Ti3S4Se2 (P3m1) was studied in rSCAN (remark: doubtful: it includes the strain energy of another functional's geometry), where its formation energy equals -1.4 eV per atom. ordered In₀.₈Al₀.₂P₀.₈As₀.₂ (Imm2) was studied in r2SCAN, where its hole mass (harmonic mean over directions) equals 0.196 m_e. Within PBEsol, the Sr-Ag compound SrAg₅ (F4̄3m) (pressure: 0.5 GPa) is found to have a lowest optical phonon at the zone centre (negative if imaginary) of 53.23 cm⁻¹. CaPtAs₂O₈ (C2/m) (ε_biax = +2% in the (001) plane, all other strains zero) was studied in PBE0, where its theoretical smallest direct gap equals 4.142 eV, its energy relative to the unstrained cell equals 6.511 meV/atom and its mean in-plane stress, positive in tension equals 3.871 GPa. Within PBEsol, indium aluminum selenide (InAlSe₃) (Cc) is found to have an elastic Debye temperature of 204.6 K. Within PBEsol, MgCN₂ (P6₃/mmc) (+6.75% shear deformation between [11̄00] and [0001]) is found to have a theoretical band gap of 3.6 eV. Within r2SCAN, yttrium tantalum vanadium oxide (Y₂TaVO₈) (I4̄m2) is found to have a formation energy of -3.4 eV per atom. Within LAK, CoGa2 (P4/mmm) is found to have a formation energy of -0.1 eV per atom. the Hf-Pd-Ag compound Hf₂Pd₃Ag (P4mm) (ε_[001] = +0.5%, uniaxial) was studied in r2SCAN, where its lowest optical phonon at the zone centre (negative if imaginary) equals 77.02 cm⁻¹. ZnSiN₂ (R3̄m) was studied in HSE06+BSE, where its refractive index at 589 nm with excitons equals 2.523. As measured, ZnSiN2 (Pna21) has a refractive index of 2.18 (film, at 676.4 nm, in the basal plane, TM guided mode, assumed to be n_y). NbW (Fd-3m) was studied in LDA, where its theoretical band gap equals 0.0 eV. Within HSE06, the Eu-Rh-Ga compound EuRhGa (P4/nmm) is found to have a volume of 23 Å³ per atom.